We ran SevenNet-l3i5+D3(BJ) (machine-learned potential) on Ag substituting for Cu in chalcopyrite CuInS2 (I-42d) (1 in 8) and found that its substitution energy E_sub is 0.38 eV. We ran SevenNet-0 (machine-learned potential) on RhCu intermetallic (No. 187) and found that its bulk elastic modulus is 196 GPa. When the (100) surface of Si5C (I-4m2) (7.1 Å film, hydrogen-capped) is calculated with DFT-r2SCAN, the conduction band minimum below the vacuum level is 3.84 eV. We ran PBE+D3(BJ) on a two-dimensional structure of MoReS₄ (molybdenum rhenium sulfide) (No. 59) (layer count 2) and found that its energy of cleavage is 0.60 J m⁻².